Simulation summary

Compound & Space group & System & Method & Remark & Lowest ω_opt(Γ) (< 0 if imaginary) [cm-1] \\
\hline
AgLa₂Pb & Fm3̄m & - & SG4 & - & 54.83 \\
C₄Ca₃MgN₈ & R3̄m & - & PET-MAD-S 1.6 (machine-learned potential) & - & 99.39 \\
O₄SbTa & Cmc2₁ & - & PET-OMAD-S (machine-learned potential) & - & 50.12 \\
C50H60N4S2 & P-1 & at 4 GPa & HSE06+D3(BJ) & doubtful: the cell isn't fully relaxed & 45.68 \\
Hf2N2BrI & Pmm2 & - & PET-OMAD-S+D3(BJ) (machine-learned potential) & - & 43.00 \\
InLiO2 & P63/mmc & - & AM05 & - & -120.5 \\
CSb₂Sc₄ & I4/mmm & - & PET-OMat-S (machine-learned potential) & - & 85.54 \\
MgS₃Y₂ & P3̄m1 & - & DFT (r2SCAN) & - & 122.3 \\